Computed values

Sn$_3$SrBa$_2$O$_9$ (space group P4/mmm) by r2SCAN (remark: doubtful: it includes the strain energy of another functional's geometry) → formation enthalpy -2.47 eV/atom
ordered Cd$_{0.75}$Zn$_{0.25}$Se$_{0.5}$Te$_{0.5}$ (space group P3m1), uniaxially strained by -4.5% along [0001], zero transverse strain by Stillinger-Weber (force field) → E$_{strain}$ 16.12 meV/atom, uniaxial stress (+ tensile, − compressive) -4.253 GPa
ZrSe2 (space group P-3m1), -4.5% uniaxial strain along [11-20] by PBE+rVV10L → volume per atom 24.8 Å3/atom
MgO (space group Fm$\bar{3}$m), +2% uniaxial strain parallel to [111] by HSE06@PBE → calculated minimum direct band gap 6.302 eV; vs observed: unstrained MgO (rock-salt, Fm-3m): band gap = 7.8 eV (approximate)
Au2BiSbSe4 (space group Cc), on the lattice of Au2BiSbS4 by r2SCAN+rVV10 → electron effective mass 0.57 mₑ
Sn$_3$Zn (space group P6$_3$/mmc) by PET-OMAD-S (machine-learned potential) → volume per atom 23.8 Å3/atom
Hf$_3$C$_2$ (space group P6$_3$/mmc), pressure: 3 GPa by r2SCAN → volume per atom 14.8 Å3/atom
Zr$_2$NbTe$_6$ (space group C2/m) by optB88-vdW → DOS near E$_F$ (about ±0.2 eV) 0.551 states/eV per atom
ordered Cd$_{0.25}$Mg$_{0.75}$O (space group Pm) by PBE → calculated band gap E$_g$ 1.76 eV
AlIn$_2$P$_2$Sb (space group I$\bar{4}$m2) by PET-MAD-S 1.6 (machine-learned potential) → elastic stiffness constant C$_{44}$ 35.54 GPa, Poisson's ratio ν$_H$ in the Hill approximation 0.297, empirically estimated Vickers hardness 4.334 GPa, polycrystalline longitudinal sound velocity 4.653 km/s, transverse elastic wave velocity in the polycrystal 2.498 km/s, elastic Debye temperature θ$_D$ 278.6 K
TlAlSSe (space group R3m), +2.25% biaxial strain in the (0001) plane by PET-OMat-S (machine-learned potential) → E$_{strain}$ 6.899 meV/atom, ⟨σ$_∥$⟩ (tension positive) 2.159 GPa
WP (space group P$\bar{6}$m2), +1.5% equibiaxial strain in (0001) by WC → DOS near E$_F$ (about ±0.2 eV) 0.419 states/eV per atom, ⟨v$_F$⟩ 6.339 10⁵ m/s, E$_{strain}$ 7.494 meV/atom, ⟨σ$_∥$⟩ (tension positive) 5.769 GPa